Computed values

r2SCAN+rVV10 predicts that the reaction Si-H + H2O → Si-OH + H2 of one molecule with one Si-H bond in amorphous Si44N62H26 (a model of SiN:H at 20 at.% H concentration) (at one 1.48 Å bond picked as typical, with the attacked Si bonded to H at 1.48, N at 1.73, N at 1.74 and N at 1.81 Å, and the leaving H to 1 Si, at the transition state) (remark: the glass is a bond-switching model) has a net charge on the attacked Si by Bader partitioning of 3.03 e, a Bader charge of the leaving hydrogen of -0.65 e, a Bader charge on the O atom of the molecule of -1.36 e and a net atomic charge of the transferred H from Bader analysis of 0.60 e. rev-vdW-DF2 predicts that adsorbed CH3Cl on N/Ti-terminated TiN(100) has a smallest bond length between Cl of the adsorbate and Ti of the surface of 2.75 Å, a longest C-H bond length in the adsorbate of 1.10 Å and a carbon–chlorine bond length in the adsorbate of 1.80 Å.